Within r²SCAN, ordered In0.4Ga0.6As0.8P0.2 (Cm, no. 8) is found to have a mean atomic volume of 24 A^3/atom. AsB5N4 (I-4, no. 82) was studied in r²SCAN, where its mean atomic volume equals 7 A^3/atom. La4O (Pm-3m, no. 221) (-2.4% (110) biaxial strain) was studied in PET-OMat-S (machine-learned potential), where its mean atomic volume equals 27 A^3/atom. Within HSE06, ordered In0.6Ga0.4As0.2Sb0.8 (R3m, no. 160) (-2.25% strain applied along the [0001] axis) is found to have a mean atomic volume of 31 A^3/atom.